Calculated properties

At the transition-state theory on optB88-vdW//r2SCAN+rVV10 (no better than guessing on published processes) level, the initial uptake of (2,4-dimethylpentadienyl)(ethylcyclopentadienyl)ruthenium after the inhibitor trimethoxy(propyl)silane (100 Pa; a full layer wherever it stays) on adsorbate-free Ru(0001) against model SiOCH (methylated a-SiO2, 2.8 Si-bound CH3 and 1.4 OH per square nanometre) (precursor pressure at the surface 10 Pa) (remark: r2SCAN+rVV10 missed its lab check on sticking probabilities; first steps on ideal surfaces, not a film's selectivity; one patch of a glass that a learned potential made; the limits are for a further step that takes 1 s or no time; the slab may have a lower form; this approach missed its lab check on selectivity; uptake on Ru(0001) may be too high; uptake on SiOCH may be too low) shows a lower limit of log10 r_uptake(Ru(0001)) − log10 r_uptake(SiOCH) at 150 °C of -8.9 and a log10(uptake rate on Ru(0001) / uptake rate on SiOCH) at 150 °C, upper limit of -7.4.
At the r2SCAN+rVV10//rev-vdW-DF2 level, the reaction Ru(tmm)(CO)3* + O* → Ru(CH2C(CH)CH2)(CO)3* + OH* on Ru(0001) (tmm: trimethylenemethane) (remark: this method puts whole depositions too far uphill; a ligand is bound by another atom than usual) shows a reaction energy E_rxn, non-interacting separate adsorbates of -0.20 eV.
According to ωB97X-D3(BJ), gaseous MoMeCl5⁺ (doublet, rearranged, cation of: pentachloro(methyl)molybdenum) has a Hirshfeld charge of the molybdenum atom of 0.70 e, a lowest Hirshfeld partial charge on any Cl atom of 0.00 e, a Hirshfeld charge of the most positive chlorine atom of 0.09 e, a Hirshfeld ρs(Mo) of 0.76, a least positive Hirshfeld spin population of any chlorine atom of 0.01 and a maximum Hirshfeld net spin (α − β) at any one chlorine centre of 0.09.
According to PBEsol, the band of the wag of NH2 bonded to Hf and Si (one mode per cell) at the reacting site after the step N-H* + Hf(NEtMe)4 → N-Hf(NEtMe)3* + HNEtMe on NH2-terminated α-cristobalite SiO2(101) (4.9 NH2/nm²) (1.6 nm² per periodic cell) (remark: not checked against measurements; one of several forms of this termination; the product may have lower forms; rough, from few k-points) has a total in-plane IR intensity per cell (both components added) of 180 km/mol.
According to a collision-limit estimate on CCSD(T)//PBE0-D3(BJ), the gas-phase reaction Ti(MeCp)Cl3 → Ti(MeCp)Cl2 + Cl (remark: not checked against measurements) has an upper bound on log10(k∞/s⁻¹) at 200 °C of -21.9, an upper bound on log10(k∞/s⁻¹) at 300 °C of -15.0 and an upper bound on log10(k∞/s⁻¹) at 400 °C of -10.2.
According to RPBE//rev-vdW-DF2, the reaction Mo(NH)(OH)* + H* → Mo(NH)* + H2O* on Mo/N-terminated β-Mo2N(001) (remark: probably too high; only an estimate, as no saddle converged) has an activation energy relative to the separately adsorbed reactants of 2.47 eV.
At the transition-state theory on RPBE//r2SCAN+rVV10 level, the reaction H2S(g) → SH* + H* (dissociative adsorption; SH goes to the In atom and H to the P atom) at the two atoms of one dimer (bare In and bare P) on adsorbate-free InP(001) in the 2×4 mixed-dimer structure (in-plane supercell area 2.77 nm²) (remark: r2SCAN+rVV10 missed its lab check on barriers) shows a log10 of the gas-surface reaction rate in s⁻¹ per free site at a reactant gas pressure of 1 Torr and 400 °C of 1.5, a log10 of the gas-surface reaction rate in s⁻¹ per free site at a reactant gas pressure of 1 Torr and 550 °C of 1.7 and a log10 of the gas-surface reaction rate in s⁻¹ per free site at a reactant gas pressure of 1 Torr and 700 °C of 1.9.
According to RPBE//rev-vdW-DF2, SiHI* → SiI* + H* on Cu(111) has an Ea from the adsorbed reactant of 0.22 eV.